Li3Ag3Cl5Br (P3m1), Mg substituting for Ag (site 1 of 3), 1 in 9 by DFT-PBEsol -> unit-cell edge length a 3.720 Å, unit-cell parameter c 19.02 Å, average distance from the dopant site to its 6 nearest neighbors 2.640 Å, lattice volume change on a per-atom basis 1.131 %
PbS, two-dimensional structure by DFT-PBE -> VBM depth below vacuum 4.21 eV
chalcopyrite MgSiN2 (I-42d, No. 122), neutral Mg vacancy, cell size N_atoms = 32 by DFT-PBEsol -> mean outward relaxation of the nearest neighbours around the defect 0.163 Å, maximum atomic displacement in the host lattice 0.163 Å
L12 PdAu3 by DFT-r2SCAN -> cell volume per atom 16.9 A^3/atom
MoGe2 (Pnma), (100) surface, 9.5 Å film by DFT-PBE (remark: doubtful: it includes the strain energy of another functional's geometry) -> surface energy per unit area 1.77 J/m²
beta-ZrSi (010), film thickness 4.9 Å by DFT-PBEsol -> mean nearest-neighbour (NN) spacing 2.652 Å, vertical distance between the film's topmost and bottommost nuclei 2.394 Å, shortest nearest-neighbor distance 2.652 Å
Ga4AsP3 (P-43m), neutral Ga vacancy, 32-atom cell by DFT (LDA) (remark: doubtful: the moment doesn't fit the electron count, so bands are partly filled on this k-mesh) -> net spin magnetic moment per cell 1.77 Bohr magnetons, largest on-site spin moment 0.312 Bohr magnetons
Au3Bi (100) (Pmmn, No. 59), film thickness 4.6 Å by MS2 (remark: doubtful: it includes the strain energy of another functional's geometry) -> surface energy per unit area 0.96 J/m²
CdSe2O5 (C2/c), (001) surface, 10.4 Å film by CHGNet 0.3.0+D3(BJ) (machine-learned potential) -> surface energy per unit area 0.30 J/m²
Zr3GeO8 (I-42m), V substituting for Zr (4-fold site), 8.33% V by DFT-PBEsol -> computed widest gap in the density of states around EF 2.016 eV, computed HOMO-LUMO gap 0.158 eV
BaCa3F4Cl4 (I4mm, No. 107) by WC -> computed band gap 5.63 eV
CaH4CdO4 (P2/m), sheet, 3 layers by SevenNet-0+D3(BJ) (machine-learned potential) -> energy of cleavage 0.42 J/m²
HfRuTiN3 (010) (Imm2, No. 44), film thickness 6.2 Å by DFT-PBEsol -> mean nearest-neighbour (NN) spacing 2.025 Å, vertical distance between the film's topmost and bottommost nuclei 4.462 Å, shortest nearest-neighbor distance 1.937 Å
orthorhombic BaCl2 (010) (Pnma, No. 62), film thickness 7.0 Å by PBEsol+D3 -> conduction band minimum below the vacuum level 2.08 eV
3R-WS2, neutral S on the W site, tungsten-rich, 36 atoms/cell by r2SCAN+rVV10 (remark: doubtful: it includes the strain energy of another functional's geometry) -> E_form 7.69 eV
TaNb3N4 (11-20) (P-6m2, No. 187), film thickness 5.9 Å by DFT-PBEsol -> mean nearest-neighbour (NN) spacing 2.060 Å, vertical distance between the film's topmost and bottommost nuclei 4.376 Å, shortest nearest-neighbor distance 1.992 Å